Computed values

HfZr₂TiN₄ in Pmm2 (+1.5% uniaxial strain parallel to [100]) was studied in PBE, where its density of states within about 0.2 eV of the Fermi energy equals 0.374 states/eV per atom, its strain energy per atom equals 2.696 meV atom⁻¹ and its axial stress under uniaxial loading (tensile positive) equals 5.046 GPa.
Within LDA (VWN), a 2D sheet of HfMoS₄ (+2.25% equibiaxial in-plane strain) is found to have a density of states within about 0.2 eV of the Fermi energy of 0.556 states/eV per atom.
Within PBE, ZrRuSi in P6̄2m (-1% (0001) biaxial strain) is found to have a density of states within about 0.2 eV of the Fermi energy of 0.451 states/eV per atom, a strain energy per atom of 3.035 meV atom⁻¹ and an average of the two in-plane principal stresses (tension taken as positive) of -3.062 GPa.
AgAuSn in I4mm was studied in LDA (VWN), where its density of states within about 0.2 eV of the Fermi energy equals 0.265 states/eV per atom.
MgHg₂N₂ in P3̄m1 was studied in PW91, where its density of states within about 0.2 eV of the Fermi energy equals 0.355 states/eV per atom and its c11 equals 136.5 GPa.
Within PBEsol, PtLi₄ in Im3̄m is found to have a density of states within about 0.2 eV of the Fermi energy of 0.224 states/eV per atom.
TiMoTe₄ in P6̄m2 was studied in r2SCAN+rVV10, where its density of states within about 0.2 eV of the Fermi energy equals 0.234 states/eV per atom.
Within PBEsol, AlRh₂ in I4/mmm is found to have a density of states within about 0.2 eV of the Fermi energy of 1.187 states/eV per atom and an avg. Fermi velocity vF of 2.932 10⁵ m/s.
CuFeI₄ in Cm was studied in r2SCAN+rVV10, where its density of states within about 0.2 eV of the Fermi energy equals 0.703 states/eV per atom, its spin polarization ratio near the Fermi energy equals -77.23 % and its largest local magnetic moment (spin contribution) equals 3.536 μB.
A sheet of NbSe2 (+3% uniaxial strain along a shortest lattice vector) was studied in rev-vdW-DF2, where its density of states within about 0.2 eV of the Fermi energy equals 0.695 states/eV per atom.
zirconium(IV) telluride in P3̄m1 (+0.5% (0001) biaxial strain) was studied in PBE+D3(BJ), where its density of states within about 0.2 eV of the Fermi energy equals 0.328 states/eV per atom, its avg. Fermi velocity vF equals 5.266 10⁵ m/s, its strain energy per atom equals 0.252 meV atom⁻¹ and its average of the two in-plane principal stresses (tension taken as positive) equals 0.428 GPa.
Within r²SCAN, SnGe₃ in R3m (shear strain of +4.5% between the [0001] and [11̄00] directions) is found to have a density of states within about 0.2 eV of the Fermi energy of 0.040 states/eV per atom, a strain energy per atom of 6.061 meV atom⁻¹ and a stress in shear of 1.638 GPa.
Within PBE, CsCl-type CaHg is found to have a density of states within about 0.2 eV of the Fermi energy of 0.597 states/eV per atom, an avg. Fermi velocity vF of 7.550 10⁵ m/s, a Voigt–Reuss–Hill shear modulus of 19.92 GPa, a Young's modulus (Voigt–Reuss–Hill average) of 50.47 GPa, a c11 of 54.05 GPa and a c12 of 27.03 GPa.
D022 niobium trialuminide in I4/mmm was studied in revPBE, where its density of states within about 0.2 eV of the Fermi energy equals 0.131 states/eV per atom.
Within PBE, NiRu in R3̄m is found to have a density of states within about 0.2 eV of the Fermi energy of 1.400 states/eV per atom and an avg. Fermi velocity vF of 3.528 10⁵ m/s.
Within PBEsol, SnCd₄SeTe₄ in R3m is found to have a density of states within about 0.2 eV of the Fermi energy of 0.174 states/eV per atom.